Computed values

* KFe2Mo2O10H3 [C2/m]: r2SCAN+U valence-band separation E_v1 − E_v2 within the VBM spin channel 1.11 eV
* copper nickel gold oxide CuNiAuO4 [Imma]: r2SCAN+U calculated VBM–CBM gap 0.00 eV
* manganese niobium telluride MnNb3Te6 [P6322]: r2SCAN+rVV10 mean Bader effective charge Q_B of Mn 0.96 e, mean Bader effective charge Q_B of Nb 1.14 e, mean Bader effective charge Q_B of Te -0.73 e
* intermetallic LaScZn2Ga2 [P-3m1]: r2SCAN average volume per atom 20.2 Å3/atom
* Pu2Ir5B4 [Fmmm]: r2SCAN nearest-neighbour Ir–B distance 2.12 Å, nearest-neighbour Pu–B distance 3.03 Å
* intermetallic TaCuZn2 [P4mm]: r2SCAN ΔH_f -0.04 eV/atom
* CSbTiZr [P-3m1]: r2SCAN average volume per atom 16.5 Å3/atom
* silver tin telluride Ag2SnTe2 [Pm]: r2SCAN+rVV10 C11 39.3 GPa, C12 18.2 GPa, C13 17.9 GPa, C22 56.5 GPa, C23 39.4 GPa, C33 52.3 GPa
* intermetallic Cu7Ag [Pmmm]: r2SCAN number of 3d electrons per copper atom in filled states 9.8, normalized first moment of the occupied Cu 3d projected density of states about E_F -2.91 eV, number of 4d electrons per silver atom in filled states 9.8, normalized first moment of the occupied Ag 4d projected density of states about E_F -5.44 eV
* Ni2PdSe4 [Fd-3m]: r2SCAN λ_dip (reflectance) 480 nm, reflectivity at the bottom of the spectral dip 48 %
* silver fluoride Ag3F4 [P63/m]: r2SCAN C11 69.9 GPa, C12 63.3 GPa, C13 56.5 GPa, C33 122 GPa, C44 4.0 GPa
* Br6Cs2GeMn [Fm-3m]: r2SCAN+U+rVV10 V_zz at the Cs nucleus 0.00 ×10²¹ V/m², V_zz at the Mn nucleus 0.00 ×10²¹ V/m², V_zz at the Ge nucleus -0.143 ×10²¹ V/m², EFG asymmetry parameter η at the Ge site 0.00, unsigned quadrupole coupling constant (QCC) of Ge 0.676 MHz, highest ν_NQR(Ge) 0.113 MHz
* Cu3NbSe3Te [R3m]: r2SCAN shifted to the HSE06 gap calculated blueshift of the absorption onset from the bandgap 0.66 eV, E_onset (direct absorption, α = 10/μm) 2.74 eV, direct optical absorption coefficient α at λ = 589 nm 0.00 per μm, η_max of an ideal 0.5 μm thick solar cell (direct transitions only) 8.0 %
* Cl8Cs2Ge3 [C2/m]: r2SCAN+rVV10 electron density-of-states effective mass 3.8 m0, effective density of states at the conduction band edge at 300 K 1.9e+20 cm^-3, spacing of the two lowest CBs 0.32 eV, hole effective mass m_h* 5.4 m0, hole density-of-states effective mass 9.0 m0, N_v at 300 K 6.7e+20 cm^-3
* C14H9BrO3S [P21]: r2SCAN+rVV10 conduction-band effective mass 23.00 m0
* GeO5PuSr [C2/c]: r2SCAN energy above hull (E_hull) 74 meV per atom, cohesive energy E_c 5.73 eV/atom, density 6.55 g/cm³, formation energy per atom including spin-orbit coupling -2.863 eV/atom